{"formula": "(1 0 0) RuCo₂Ni₃Al₆ surface", "sg": "P2/m", "case": "6.0 Å film", "xc": "BLYP", "remark": "doubtful: it includes the strain energy of another functional's geometry", "surface energy [J/m²]": 1.38}
{"formula": "Ni2SeTe2", "sg": "P-1", "case": "(001) surface, 14.9 Å film", "xc": "r2SCAN+rVV10", "remark": "doubtful: it includes the strain energy of another functional's geometry", "surface energy [J/m²]": 0.39}
{"formula": "MgNi4Ga3", "sg": "R-3m", "case": "(10-10) surface, 5.9 Å film", "xc": "HSE", "remark": "doubtful: it includes the strain energy of another functional's geometry", "surface energy [J/m²]": 1.63}
{"formula": "(0 0 1) YCu₄P₂ surface", "sg": "P4₂/mnm", "case": "9.4 Å film", "xc": "HISS", "remark": "doubtful: it includes the strain energy of another functional's geometry", "surface energy [J/m²]": 1.30}
{"formula": "LaNiAgSi2", "sg": "P4/nmm", "case": "(100) surface, 8.3 Å film", "xc": "vdW-DF3-opt1", "remark": "doubtful: it includes the strain energy of another functional's geometry", "surface energy [J/m²]": 1.61}
{"formula": "(0 1 0) NbNiGe surface", "sg": "Pnma", "case": "5.6 Å film", "xc": "r²SCAN", "surface energy [J/m²]": 2.43}
{"formula": "(1 0 0) ZrAuCu surface", "sg": "I4mm", "case": "6.8 Å film", "xc": "r2SCAN+SOC", "remark": "doubtful: it includes the strain energy of another functional's geometry", "surface energy [J/m²]": 1.94}
{"formula": "(0 0 1) Hf₂Zr₂Nb₃N₇ surface", "sg": "C2/m", "case": "14.0 Å film", "xc": "PET-OMat-S (machine-learned potential)", "surface energy [J/m²]": 1.64}
{"formula": "Ti4Mo3", "sg": "C2/m", "case": "(110) surface, 8.0 Å film", "xc": "GGA-PBEsol", "surface energy [J/m²]": 2.41}
{"formula": "In2CoNiSb2", "sg": "R3m", "case": "(11-20) surface, 6.5 Å film", "xc": "vdW-DF-C09", "remark": "doubtful: it includes the strain energy of another functional's geometry", "surface energy [J/m²]": 1.09}
{"formula": "Hf4NiGe4", "sg": "C2/m", "case": "(110) surface, 10.4 Å film", "xc": "r²SCAN", "surface energy [J/m²]": 2.13}
{"formula": "BaAg2Te2", "sg": "Pnma", "case": "(010) surface, 9.2 Å film", "xc": "GGA-PBEsol", "surface energy [J/m²]": 0.44}